Q: What does optPBE-vdW give for the (110) surface of Rh2NiSn [Fm-3m] (8.6 Å film)?
A: The work function Φ is 4.82 eV.

Q: What does r2SCAN give for the (100) surface of ScNbSi [P4/nmm] (5.8 Å film)?
A: The work function Φ is 3.66 eV.

Q: What does r2SCAN give for the (100) face of AuAg₂ [Immm, #71] (5.7 Å film)?
A: The work function Φ is 4.28 eV.

Task: estimate the GAM result for the (001) face of NbV₆Mo₂ [C2/m, #12] (8.7 Å film).
Answer: work function Φ 3.57 eV

Task: estimate the rev-vdW-DF2 result for the (010) face of TiTaMo₄ [Cmmm, #65] (19.1 Å film).
Answer: work function Φ 3.42 eV

Task: estimate the HSE12 result for the (11-20) surface of Co2Ni7 [P-31m] (4.2 Å film) (remark: doubtful: the run may have ended in a false, metastable or unconverged electronic or spin state).
Answer: work function Φ 3.99 eV

Task: estimate the r2SCAN+SOC result for the (100) face of CaAuCuGe₂ [I4̄m2, #119] (4.2 Å film).
Answer: work function Φ 3.70 eV

Q: What does r2SCAN give for the (001) face of Mo₂IrNiGe₂ [P4̄m2, #115] (18.9 Å film)?
A: The work function Φ is 4.13 eV.

Task: estimate the MVS result for the (101) face of Pt₄PdZn₅ [P4/mmm, #123] (11.2 Å film).
Answer: work function Φ 4.12 eV

Q: What does HSE06 give for the (100) surface of V2In [I4/mmm] (6.3 Å film)?
A: The work function Φ is 3.50 eV.

Task: estimate the PBEsol result for a (10-10) film of CsMo₃Te₃ (about 9 Å thick, with K for the outermost Cs) (remark: doubtful).
Answer: work function Φ 3.22 eV

Q: What does PBEsol give for the (110) face of Li₂PtAl [F4̄3m, #216] (8.5 Å film)?
A: The work function Φ is 3.95 eV.